At the r²SCAN level, a substrate-free layer, 0.44 nm thick, parallel to the (100) plane of CoSi$_2$ (cobalt disilicide) [Fm$\bar{3}$m, #225] (3 atomic layers, both faces Si-terminated) (remark: this method missed its lab check on elements' work functions) shows a work function of 4.68 eV.
At the optB88-vdW//rev-vdW-DF2 level, Ni(CH2CHCH2)Cp adsorbed on Ni/Si-terminated NiSi(010) (axes b < a < c) (remark: the same calculation in rev-vdW-DF2 missed its lab check) shows a formation energy (against Ni(CH2CHCH2)Cp(g)) of -2.22 eV and a formation energy (against Ni(s), CH4(g) and H2(g)) of 7.58 eV.
According to scalar-relativistic ωB97M-V, an isolated pair of neutral Li and Cl atoms (lowest electronic state found, classical scattering by the repulsive part of the potential, by centre-of-mass energy) (remark: not checked against measurements) has a momentum-transfer cross section (at 100 eV) of 1.49 Å², a momentum-transfer cross section (at 300 eV) of 0.693 Å², a momentum-transfer cross section (at 1000 eV) of 0.260 Å² and a momentum-transfer cross section (at 3000 eV) of 0.0815 Å².
At the HSE06 level, the Sn$_{\mathrm{i}}$ defect in monoclinic hafnium dioxide (in the lowest form on its migration path) (remark: a rival form or path lies close; not checked against measurements) shows a relaxation volume (charge +4, Fermi level at the valence band top) of 15.7 Å³ and a relaxation volume (charge +4, Fermi level at the conduction band bottom) of 15.9 Å³.
At the r²SCAN+rVV10 level, the etch step (*O)2Si(OH)2 + H2O(g) → (*O)Si(OH)3 + *OH (H2O breaking the Si-O back bond, with a neighbouring group of the surface as the proton's relay; once the site has reacted with 1 H2O) on hydroxylated α-cristobalite SiO$_2$(101) (4.9 OH/nm², single silanols) (1.63 nm² cell) shows a Si-O distance at the transition state (a bond that the reaction forms) of 1.73 Å, a O-H distance at the transition state (a bond that the reaction forms, shorter of two) of 1.08 Å, a O-H distance at the transition state (a bond that the reaction forms, longer of two) of 1.36 Å, a O-H distance at the transition state (a bond that the reaction breaks, shorter of two) of 1.12 Å, a O-H distance at the transition state (a bond that the reaction breaks, longer of two) of 1.42 Å and a Si-O distance at the transition state (a bond that the reaction breaks) of 1.88 Å.
According to r²SCAN, Cd on Al's site in zinc-blende AlAs [F-43m] has a Bader charge of the Cd atom (defect charge -1) of 0.52 e.
According to r²SCAN-D4//ωB97X-D3(BJ), the gas-phase dissociative ionization e⁻ + As(O)H2 → As(O)H + H⁺ + 2 e⁻ (remark: not checked against measurements) has a thermochemical threshold energy at 0 K of 15.46 eV.
According to rev-vdW-DF2, the reaction 3 Mo((CH3)3CN)2(N(CH3)2)2(g) + SiH3CH3(g) → Mo3Si(s) + 6 CH3C(CH2)CH3(g) + 6 CH3NCH2(g) + HCN(g) + 17/2 H2(g) + 5/2 N2(g) (remark: this method missed its lab check, putting depositions too far uphill) has an electronic reaction energy of 12.58 eV, a reaction free energy with each gas at 1 bar (200 °C) of -3.74 eV, a reaction free energy with each gas at 1 bar (300 °C) of -6.61 eV and a reaction free energy with each gas at 1 bar (400 °C) of -9.50 eV.
According to r²SCAN-D4/SMD//B3LYP-D4, the acid-hydrolytic rupture of the Si–N linkage of Si(NH$_2$)(OH)$_2$-NHSiH$_3$ (a molecular model of silicon nitride) by H$_3$O⁺ in aqueous media (3 further explicit waters, etchant at 1 mol/L, associative path) (remark: this method missed its lab check) has a Gibbs energy of the reactant complex relative to the separated reactants (25 °C) of -16.3 kJ/mol, a Gibbs energy of the first transition state relative to the separated reactants (Si-O forms, 25 °C) of 4.3 kJ/mol, a Gibbs energy of the first intermediate relative to the separated reactants (adduct, 25 °C) of -10.0 kJ/mol, a Gibbs energy of the second intermediate relative to the separated reactants (adduct, 25 °C) of -1.6 kJ/mol, a Gibbs energy of the third transition state relative to the separated reactants (H transfer, 25 °C) of -6.4 kJ/mol and a Gibbs energy of the third intermediate relative to the separated reactants (adduct, 25 °C) of -42.0 kJ/mol.
According to transition-state theory on r²SCAN+rVV10, the reaction Si-N + NH3 → Si-NH2 + H-N of one molecule with one Si-N bond in Si$_3$N$_4$ glass (at one 1.74 Å bond picked as typical, with the attacked Si bonded to 4 N, and the leaving N to 3 Si at angles of 118° and 124° to the bond) (remark: not checked against measurements; a learned potential made the glass; other bonds change too; the highest of 2 saddles; the attacked bond doesn't fully break; a higher saddle may lie on the way; no tunnelling or back reaction) has a log10 of the rate per bond in s⁻¹ (in equilibrium with the gas at 1 bar, 400 °C) of -19.2 and a log10 of the rate per bond in s⁻¹ (in equilibrium with the gas at 1 bar, 900 °C) of -9.1.
According to LDA, GaN (wurtzite), Y content 16.7% of cation sites ((0001) film at -3% biaxial strain, one quasi-random Ga40Y8N48 cell) (remark: not checked against measurements) has a longitudinal sound speed along c at open circuit of 7.48 km/s.
According to HSE06, the Y$_{\mathrm{La}}$ defect in hexagonal lanthanum(III) oxide (in its lowest form at each charge) (remark: the supercell may bias an open shell's anisotropy; not checked against measurements) has a slope of the formation energy with tensile biaxial strain in the (001) plane (charge -1, Fermi level at the valence band top) of -5 meV/%, a slope of the formation energy with tensile strain under uniaxial stress along [100] (charge -1, Fermi level at the valence band top, minimum over orientations) of -12 meV/% and a slope of the formation energy with tensile strain under uniaxial stress along [100] (charge -1, Fermi level at the valence band top, maximum over orientations) of 5 meV/%.
At the PBE0-D3(BJ) on r²SCAN+rVV10 geometries level, the reaction Ta-O + H2O → Ta-OH + H-O of one molecule with one Ta-O bond in amorphous Ta2O5 (at one 1.92 Å bond picked for a low product, with the attacked Ta bonded to 6 O, and the leaving O to 2 Ta at an angle of 143° to the bond) (remark: the same calculation in r2SCAN+rVV10 missed its lab check on reaction energies; a learned potential made the glass; other bonds change too; the search is unsure in glasses with a metal; the attacked bond doesn't fully break) shows a reaction energy (from the free gas and the empty glass, negative if favourable) of -1.18 eV.
According to HSE06 on r²SCAN+rVV10 geometries, a 180° domain wall of (010) orientation in ZrO$_2$ in its polar orthorhombic Pca2_1 structure (with the tetragonal pattern reversed and the polar layers in register, which is locally Pbca, strained across the polar axis by 0% along a and -3% along b) (remark: not checked against measurements) has a wall energy of -37.6 mJ/m² and a barrier for the whole wall to move one step (with oxygen crossing the cation plane) of 173.9 mJ/m².
At the HSE06 (partly with r²SCAN force constants) + T-matrix and Boltzmann transport level, the Ag$_{\mathrm{In}}$ defect in bixbyite indium sesquioxide [Ia$\bar{3}$, #206] (C2-symmetric In site, neutral, 1e20 defects/cm³) (remark: the same calculation in r2SCAN missed its lab check; the change in the bonds probably reaches beyond the atoms calculated) shows a mean phonon-defect scattering rate (0.5 THz) of 0.012 ns⁻¹, a mean phonon-defect scattering rate (1 THz) of 0.18 ns⁻¹, a mean phonon-defect scattering rate (1.5 THz) of 0.88 ns⁻¹, a mean phonon-defect scattering rate (2 THz) of 3.0 ns⁻¹, a mean phonon-defect scattering rate (3 THz) of 16 ns⁻¹ and a mean phonon-defect scattering rate (4 THz) of 32 ns⁻¹.
At the RPBE level, an individual Cu atom on the (111) surface of Pt (remark: the same calculation in r2SCAN+rVV10 missed its lab check on barriers) shows a hopping diffusion barrier in the easiest direction of 0.165 eV.
According to r²SCAN, an O atom (bonded to 2 In, 1 Ga and 1 Zn; 2.79 Å from the defect) at an O vacancy holding two H (charge 0; as two H on metals; the missing O was bonded to 4 In; nearest metals In at 2.1 Å, In at 2.2 Å, In at 2.6 Å, In at 2.6 Å and In at 3.3 Å) in amorphous In-Ga-Zn oxide (In:Ga:Zn = 4:2:3) (remark: such values missed their lab check; a learned potential made the glass) has a quadrupole coupling C_Q of ¹⁷O of -2.76 MHz and a field-gradient asymmetry η of 0.73.
At the HSE06 level, ilmenite-type silver bismuthate (r2SCAN structure) (remark: its Fermi surface is small, so slight doping could change this greatly; this method found a gap on its coarse mesh, which may be false) shows a mean Fermi velocity of 3.66 ×10⁵ m/s.
According to HSE06, oxygen vacancy in TaN(001)/a-HfO$_2$/TaN(001) stack (+4.8 O/nm²) (2.0 Å from the electrode's outer plane at interface 2, at a site bonded to 2 Hf + 1 Ta, 8.0×10¹³ per cm²) (remark: one site in one model; the defect moves or rebonds away from this site) has a number of Bader electrons that the electrode gains from the defect of 1.19.
According to detailed balance with unit sticking on optB88-vdW//rev-vdW-DF2, NH$_3$ adsorbed on the Si-terminated C54 TiSi$_2$(111) surface (remark: the same calculation in rev-vdW-DF2 missed its lab check on binding energies) has a log10 of the desorption rate constant in s⁻¹ (200 °C) of 9.6, a log10 of the desorption rate constant in s⁻¹ (300 °C) of 10.7 and a log10 of the desorption rate constant in s⁻¹ (400 °C) of 11.4.
At the TASK level, a Si vacancy near the SiO$_2$/Si(001) interface (model 3) (8.8 Å into the Si from interface 2, at a site bonded to 4 Si) (remark: one site in one model; the same calculation in HSE06 missed its lab check) shows an effective correlation energy U (charge +1) of 0.28 eV.
According to RPBE-D3//r²SCAN+rVV10, CoCp(CO)2 adsorbed on hydroxylated rutile SnO2(110), with 4.7 terminal OH and 4.7 bridging OH per nm² (coverage 0.78 per nm², intact) (remark: not checked against measurements; the gap nearly closes, so it's sensitive to the cell and method; depends on the slab's thickness) has an adsorption energy (negative if bound) of -0.56 eV.
At the RPBE level, Si at the coincidence interface of Mo(110) with O-terminated α-quartz SiO2(0001) (one solute atom per 1.19 nm², matched at 17:6 surface cells, rotated by 4.7°, SiO2 strained by -0.9% and -4.3%) (remark: not checked against measurements; an idealized interface, with no sites tried inside the SiO2; the partner has distorted) shows a segregation energy from a substitutional site in bulk Mo (negative if bound) (most stable site) of -0.71 eV.
At the B3LYP-D4/C-PCM level, Sn(OH)$_3$-OGa(OH)$_2$(H$_2$O) in an aqueous medium (before any attack on the bond shown by the dash) shows a Sn-O distance (bond to the leaving group) of 1.947 Å.